Relaxed structures from a DFT study of a C vacancy near the interface of nitrided SiO2 on the polar faces of 4H-SiC

They can include metastable forms and reference structures, such as a clean host or a free molecule. Learned potentials proposed many of the starting structures, and made any amorphous part.

A periodic cell (C165H6N26O124Si244, charge -2), relaxed in HSE06:
565
Lattice="10.6704 11.089 0 -11.524 11.089 0 -0.4669 -0.38 26.8402" pbc="T T T"
C -3.531 11.788 0.562
C 7.566 11.79 0.557
C 3.291 7.292 0.707
C 0.206 7.946 0.702
C -9.49 13.151 0.731
C 1.609 13.151 0.731
C 2.865 18.382 0.71
C -0.219 19.033 0.694
C -0.965 2.94 0.822
C -4.759 6.519 0.774
C -1.39 14.027 0.821
C -5.184 17.605 0.764
C 1.217 5.06 0.885
N -2.719 8.787 0.915
N 8.379 8.786 0.908
N -5.686 9.566 0.897
N 5.41 9.566 0.889
N -0.548 10.969 0.922
N 10.549 10.97 0.919
N -6.512 12.465 0.949
N 4.586 12.468 0.947
C 0.793 16.149 0.883
N -1.846 5.825 1.033
N -8.641 10.249 0.965
N 2.455 10.249 0.963
N -4.424 14.695 0.993
N 6.674 14.7 0.996
N -7.326 15.372 0.995
N 3.774 15.375 0.998
N -2.271 16.911 1.027
Si -6.067 7.855 1.314
Si 5.03 7.854 1.306
Si -1.047 9.288 1.325
Si -3.988 10.007 1.284
Si 7.108 10.007 1.276
Si -1.79 12.221 1.332
Si 9.307 12.223 1.33
Si -1.474 20.376 1.318
Si 0.768 3.333 1.447
Si 2.949 5.517 1.446
Si -3.047 7.077 1.43
Si 1.996 8.55 1.353
Si -6.953 10.758 1.392
Si 4.144 10.759 1.387
Si -9.942 11.413 1.382
Si 1.156 11.413 1.382
Si -4.837 12.99 1.375
Si 6.261 12.993 1.373
Si -7.759 13.678 1.387
Si 3.34 13.679 1.387
Si 0.344 14.422 1.445
Si 2.524 16.607 1.447
Si -3.474 18.165 1.421
Si 1.569 19.639 1.353
Si -2.317 4.138 1.46
Si -0.157 6.251 1.492
Si -2.744 15.224 1.456
Si -5.677 15.866 1.456
Si 5.421 15.868 1.463
Si -0.584 17.338 1.486
C -6.099 7.774 3.22
C 4.998 7.773 3.211
C 1.996 8.498 3.241
C -0.966 9.239 3.229
C -3.962 10.03 3.206
C 7.135 10.031 3.196
C -1.836 12.222 3.229
C 9.261 12.223 3.228
C 1.569 19.586 3.244
C -1.393 20.328 3.223
C 0.75 3.334 3.308
C -2.26 4.09 3.32
C 2.886 5.564 3.307
C -0.116 6.289 3.337
C -3.113 7.058 3.299
C -6.95 10.733 3.271
C 4.148 10.735 3.264
C -9.941 11.468 3.265
C 1.157 11.469 3.264
C -4.808 12.943 3.259
C 6.291 12.947 3.257
C -7.806 13.679 3.274
C 3.292 13.682 3.274
C 0.325 14.424 3.306
C -2.688 15.176 3.315
C -5.663 15.917 3.315
C 5.436 15.919 3.322
C 2.461 16.655 3.31
C -0.542 17.377 3.332
C -3.541 18.146 3.289
Si 0.304 1.605 3.901
Si 2.458 3.828 3.926
Si -0.544 4.564 3.944
Si -3.534 5.331 3.944
Si 4.588 6.063 3.918
Si 1.595 6.788 3.925
Si -1.402 7.54 3.929
Si -4.392 8.299 3.883
Si 6.704 8.3 3.872
Si -7.383 9.005 3.884
Si 3.714 9.007 3.877
Si 0.727 9.74 3.89
Si -2.252 10.486 3.868
Si 8.842 10.487 3.86
Si -5.241 11.228 3.899
Si 5.856 11.231 3.892
Si -8.232 11.958 3.91
Si 2.865 11.96 3.906
Si -0.123 12.696 3.898
Si -3.111 13.441 3.907
Si 7.986 13.443 3.908
Si -6.092 14.178 3.913
Si 5.006 14.18 3.916
Si 2.032 14.92 3.928
Si -0.972 15.651 3.937
Si -3.963 16.418 3.936
Si 4.162 17.153 3.925
Si 1.168 17.877 3.924
Si -1.831 18.628 3.918
Si 0.299 20.828 3.889
C 0.305 1.607 5.786
C 2.453 3.829 5.799
C -0.54 4.573 5.818
C -3.532 5.328 5.818
C 4.586 6.062 5.794
C 1.595 6.792 5.804
C -1.4 7.539 5.809
C -4.394 8.282 5.785
C 6.702 8.285 5.769
C -7.381 9.002 5.784
C 3.718 9.006 5.772
C 0.734 9.739 5.778
C -2.251 10.478 5.769
C 8.841 10.481 5.759
C -5.24 11.224 5.794
C 5.858 11.231 5.782
C -8.228 11.959 5.796
C 2.869 11.966 5.79
C -0.123 12.701 5.78
C -3.106 13.439 5.793
C 7.993 13.443 5.793
C -6.086 14.179 5.794
C 5.012 14.185 5.797
C 2.026 14.926 5.803
C -0.971 15.66 5.808
C -3.962 16.414 5.808
C 4.161 17.153 5.805
C 1.166 17.881 5.806
C -1.832 18.628 5.797
C 0.304 20.824 5.78
Si 0.743 3.334 6.42
Si -2.255 4.087 6.422
Si 2.881 5.558 6.416
Si -0.115 6.31 6.433
Si -3.107 7.052 6.439
Si -6.094 7.784 6.431
Si 5.002 7.786 6.417
Si 2.017 8.515 6.43
Si -0.964 9.258 6.435
Si -3.957 9.997 6.423
Si 7.132 9.999 6.414
Si -6.949 10.726 6.424
Si 4.15 10.731 6.415
Si -9.938 11.458 6.407
Si 1.158 11.464 6.402
Si -1.826 12.199 6.406
Si 9.267 12.198 6.404
Si -4.81 12.947 6.426
Si 6.288 12.95 6.426
Si -7.791 13.686 6.419
Si 3.306 13.691 6.419
Si 0.314 14.426 6.416
Si -2.686 15.174 6.414
Si -5.668 15.912 6.427
Si 5.433 15.914 6.435
Si 2.456 16.653 6.424
Si -0.552 17.395 6.417
Si -3.541 18.141 6.424
Si 1.586 19.602 6.432
Si -1.404 20.348 6.419
C -1.404 1.103 8.275
C 0.743 3.334 8.293
C -2.259 4.095 8.288
C -5.239 4.825 8.316
C 2.884 5.549 8.276
C -0.114 6.319 8.306
C -3.1 7.048 8.325
C -6.093 7.777 8.317
C 5.005 7.777 8.289
C -9.086 8.511 8.323
C 2.026 8.517 8.311
C -0.953 9.259 8.325
C -3.954 9.991 8.311
C 7.128 9.995 8.299
C -6.948 10.721 8.314
C 4.152 10.735 8.292
C -9.935 11.45 8.281
C 1.159 11.465 8.266
C -1.825 12.194 8.277
C -4.81 12.948 8.308
C 6.288 12.957 8.305
C -7.784 13.686 8.289
C 3.312 13.699 8.287
C 0.315 14.432 8.29
C -2.692 15.18 8.279
C -5.671 15.906 8.305
C 2.459 16.656 8.295
C -0.557 17.402 8.286
C -3.538 18.135 8.306
C -1.403 20.35 8.306
Si -0.999 2.836 8.872
Si -3.955 3.594 8.946
Si 1.177 5.095 8.899
Si 3.305 7.265 8.935
Si 8.409 8.773 8.943
Si 5.415 9.493 8.95
Si 2.44 10.253 8.94
Si -11.638 10.983 8.939
Si -0.528 10.987 8.949
Si -3.526 11.717 8.941
Si 7.559 11.716 8.94
Si -6.518 12.451 8.941
Si 4.577 12.459 8.941
Si -9.483 13.164 8.89
Si 1.615 13.171 8.892
Si -1.425 13.929 8.868
Si -4.388 14.681 8.938
Si -7.374 15.412 8.95
Si 0.743 16.192 8.889
Si -2.254 16.897 8.936
Si -5.248 17.635 8.943
Si -1.807 5.81 8.954
Si -4.809 6.548 8.957
Si -7.8 7.281 8.962
Si 0.336 8.031 8.997
Si -2.658 8.773 8.962
Si -5.661 9.493 8.955
Si -8.66 10.234 8.959
Si 3.726 15.419 8.954
Si -0.133 19.114 8.954
C -1.011 2.829 10.714
C -9.474 13.147 10.744
C 1.619 13.175 10.745
C -1.435 13.929 10.71
C 0.743 16.215 10.742
C -3.946 3.603 10.834
C 1.178 5.095 10.753
C -1.791 5.809 10.849
C -4.801 6.549 10.847
C 3.313 7.221 10.786
C -2.642 8.78 10.85
C 8.405 8.78 10.829
C -5.662 9.481 10.85
C 5.393 9.477 10.836
C 2.431 10.281 10.8
C -11.634 10.99 10.838
C -0.524 10.999 10.847
C -3.524 11.72 10.83
C 7.555 11.717 10.829
C -6.521 12.443 10.828
C 4.571 12.472 10.816
C -4.379 14.679 10.823
C -7.368 15.398 10.848
C -2.252 16.894 10.831
C -5.241 17.624 10.82
C -7.807 7.278 10.862
C 0.363 8.034 10.925
C -8.666 10.227 10.864
C 3.728 15.43 10.853
C -0.149 19.114 10.856
Si 0.735 3.328 11.145
Si 0.309 14.439 11.138
Si -1.399 1.138 11.437
Si -2.216 4.069 11.448
Si -1.803 12.236 11.441
Si -4.815 12.957 11.438
Si 6.265 12.962 11.444
Si -2.656 15.155 11.436
Si -3.55 18.136 11.437
Si -5.222 4.825 11.482
Si 2.857 5.529 11.495
Si -0.072 6.29 11.525
Si -3.076 7.051 11.451
Si 4.965 7.727 11.501
Si -6.095 7.751 11.498
Si -9.112 8.497 11.483
Si 2.155 8.538 11.513
Si -0.92 9.283 11.518
Si -3.948 9.996 11.462
Si 7.085 9.991 11.454
Si -6.944 10.718 11.461
Si 4.119 10.737 11.474
Si -9.934 11.48 11.502
Si 1.172 11.495 11.519
Si -7.812 13.676 11.457
Si 3.283 13.697 11.462
Si -5.655 15.907 11.474
Si 2.423 16.638 11.488
Si -0.552 17.374 11.486
Si -1.42 20.371 11.473
C 0.724 3.299 12.865
C 0.292 14.472 12.856
C -1.394 1.153 13.331
C -3.064 7.059 13.312
C -3.958 10.007 13.345
C 7.048 9.991 13.33
C -6.949 10.693 13.348
C 4.034 10.706 13.314
C -1.799 12.276 13.334
C -4.838 12.962 13.303
C 6.231 12.957 13.307
C -2.628 15.147 13.349
C -3.573 18.157 13.298
C -2.188 4.042 13.362
C -5.187 4.835 13.391
C 2.838 5.396 13.425
C -6.115 7.72 13.417
C 4.855 7.672 13.363
C -9.136 8.488 13.367
C -0.92 9.318 13.417
C -7.83 13.655 13.357
C 3.251 13.734 13.364
C -5.618 15.894 13.381
C 2.393 16.612 13.421
C -0.578 17.368 13.435
C -1.44 20.405 13.378
C -0.078 6.25 13.462
C -9.939 11.492 13.484
C 1.121 11.609 13.503
Si 3.01 8.787 13.703
Si 0.337 1.821 13.889
Si -2.716 2.345 13.915
Si 2.216 3.686 13.869
Si -0.353 4.383 13.899
Si -3.424 5.33 13.922
Si 6.548 8.248 13.942
Si -7.41 8.973 13.922
Si 8.742 10.537 13.93
Si -5.253 11.239 13.938
Si 5.715 11.199 13.921
Si -0.083 12.984 13.877
Si -3.121 13.451 13.916
Si 1.776 14.847 13.87
Si -0.814 15.505 13.884
Si -3.881 16.424 13.908
Si -1.894 18.683 13.944
Si -6.542 5.961 14.049
Si 4.536 5.953 14.017
Si -1.36 7.582 13.977
Si -4.37 8.261 13.969
Si -2.247 10.553 13.952
Si -8.187 11.951 13.994
Si 2.887 11.985 13.976
Si -6.107 14.202 13.973
Si 4.985 14.215 13.979
Si -10.401 9.74 14.053
Si 0.831 9.813 14.144
Si 1.124 17.83 14.07
Si 1.674 6.704 14.151
C 0.738 3.266 15.176
C 0.292 14.439 15.167
H 6.617 8.236 15.423
H -4.372 8.263 15.449
O 3.352 8.86 15.381
O -3.172 5.438 15.541
O -7.621 8.933 15.544
O -3.574 16.542 15.524
O -2.737 2.173 15.554
O 8.504 10.721 15.567
O -2.533 10.751 15.584
O -7.882 12.035 15.62
O 3.171 12.096 15.613
O -3.144 13.288 15.558
O 4.563 5.664 15.672
N -1.59 7.739 15.689
N -5.219 11.495 15.682
N 5.822 11.49 15.669
N -6.159 14.18 15.739
N 4.936 14.194 15.746
O 4.114 16.763 15.692
N -2.035 18.872 15.664
N 0.295 20.518 15.802
N 0.695 9.409 15.907
N 1.188 17.889 15.854
N 1.605 6.674 15.953
Si 2.095 8.361 16.248
Si -3.598 11.848 16.178
Si 7.439 11.827 16.157
H 0.727 3.236 16.264
Si -8.983 8.44 16.271
Si -6.469 12.546 16.274
Si 4.593 12.55 16.267
H 0.277 14.408 16.255
Si -2.129 6.292 16.437
Si -2.551 17.414 16.415
Si -0.631 8.725 16.745
Si -6.518 15.582 16.706
Si 4.567 15.574 16.724
O -1.18 16.543 16.699
Si -1.059 19.868 16.682
O -0.796 5.385 16.754
Si 0.567 6.188 17.225
Si 0.166 17.356 17.164
O -5.014 5.166 17.732
O -2.912 6.759 17.748
O 7.449 11.938 17.742
O -5.406 16.248 17.702
O -3.308 17.851 17.746
O -0.41 18.781 17.715
O -0.012 7.617 17.78
O -8.53 8.443 17.803
O 2.61 8.408 17.78
O -3.61 11.959 17.761
O -7.598 15.016 17.826
O 3.468 15.01 17.827
O -1.744 20.796 17.82
O -1.391 9.614 17.881
O -6.629 12.597 17.894
O 4.455 12.6 17.891
Si -4.248 6.341 18.524
Si -4.656 17.421 18.508
O 0.715 16.757 18.598
O 1.101 5.584 18.665
O -5.163 7.669 18.703
O 5.959 7.657 18.7
Si -7.532 13.672 18.732
Si 3.539 13.657 18.728
O 0.257 0.682 18.831
O -0.162 11.691 18.808
O 2.059 13.05 18.935
O -9.018 13.08 18.942
Si -1.11 10.438 19.226
Si 9.997 10.491 19.206
Si 7.168 11.458 19.24
Si 2.461 8.822 19.306
Si -8.652 8.867 19.336
O -5.068 10.336 19.31
O 6.01 10.322 19.314
Si -3.907 11.474 19.257
O -9.059 10.429 19.365
O 2.06 10.389 19.369
Si 1.281 11.792 19.537
Si -9.819 11.845 19.554
Si -5.582 8.844 19.731
Si 5.516 8.822 19.73
O 8.552 10.842 19.76
O -2.53 10.868 19.801
O -3.685 5.819 19.944
O -4.091 16.882 19.92
Si 0.652 6.372 20.035
O -7.173 8.8 19.971
O 3.931 8.752 19.974
Si 0.242 17.474 20.011
O 1.428 7.817 20.071
O -4.138 12.816 20.126
O 6.956 12.8 20.115
O -1.392 17.294 20.122
O 0.987 18.936 20.077
O -0.987 6.225 20.159
O -6.925 13.862 20.214
O 4.144 13.856 20.211
O -0.405 9.803 20.584
O -0.823 20.936 20.561
Si -2.731 16.593 20.74
O -2.202 3.874 20.829
Si -2.32 5.505 20.751
O -2.612 14.965 20.858
O -4.916 8.468 21.148
O 6.196 8.455 21.145
O 0.979 11.945 21.14
O -10.109 11.98 21.157
Si -3.212 2.695 21.305
Si -3.629 13.787 21.325
O 1.158 5.673 21.417
O 0.754 16.769 21.388
Si -6.416 13.697 21.731
Si 4.673 13.692 21.721
Si -10.899 10.713 21.819
Si 0.198 10.685 21.823
O -4.998 14.469 21.882
O 6.089 14.469 21.857
O -2.551 6.069 22.24
O -3.476 10.391 22.169
O 7.623 10.398 22.154
O -6.096 12.166 22.177
O 5 12.164 22.169
O -2.966 17.199 22.212
O -2.496 1.831 22.48
Si -4.494 9.197 22.505
Si 6.609 9.201 22.495
O -2.913 12.913 22.49
O -7.551 14.212 22.746
O -0.577 0.097 22.765
O -9.851 9.949 22.796
O 1.249 9.934 22.807
O -0.999 11.169 22.773
O 3.553 14.209 22.751
Si 1.275 5.785 23.011
Si -2.559 11.416 22.999
Si 8.53 11.426 22.99
Si 0.856 16.869 22.99
O -5.762 9.821 23.279
O 5.339 9.823 23.268
O -3.776 8.127 23.43
O 7.334 8.144 23.433
O 1.828 4.376 23.546
Si -3.38 6.579 23.502
O 2.325 6.92 23.467
Si 4.86 11.331 23.547
O 1.4 15.455 23.517
Si -3.796 17.684 23.486
O 1.903 18.002 23.461
Si -6.237 11.331 23.555
O -4.711 5.682 23.701
O -5.126 16.785 23.686
O -0.106 6.119 23.769
O -0.526 17.2 23.75
O -7.796 11.302 23.892
O 3.302 11.303 23.887
Si 3.179 3.665 24.032
Si 2.748 14.752 24.027
Si -9.072 10.369 24.158
Si 2.031 10.365 24.162
O -2.909 11.106 24.568
O 8.184 11.109 24.557
O -6.524 7.317 24.681
O 4.577 7.315 24.679
O 4.195 4.68 24.774
Si -5.823 5.863 24.845
Si 5.288 5.864 24.835
O -2.47 6.534 24.818
Si -8.118 7.525 24.797
Si 2.984 7.527 24.799
O -5.381 11.964 24.797
O 5.715 11.964 24.791
O 3.747 15.776 24.779
O -2.884 17.62 24.8
O -8.557 9.055 24.918
O 2.557 9.059 24.928
Si -0.985 6.051 25.122
O -10.015 11.234 25.134
O 1.087 11.231 25.138
O -8.878 13.631 25.068
O 2.211 13.634 25.065
Si -1.4 17.136 25.109
O -0.047 2.176 25.235
O -0.475 13.257 25.234
O -2.817 2.362 25.367
O -3.244 13.451 25.369
O -1.128 4.473 25.494
Si -3.918 11.953 25.526
Si 7.178 11.954 25.521
O -1.546 15.558 25.486
Si 1.429 1.663 25.696
Si 1.002 12.748 25.696
Si -1.361 2.913 25.849
Si -1.785 14 25.847
O 2.544 6.72 26.143
O -0.307 7.143 26.149
O 2.116 17.813 26.145
O -0.727 18.228 26.14
O -5.01 5.876 26.231
O -5.424 16.966 26.222
H 0.787 4.688 26.636
H 0.366 15.775 26.634
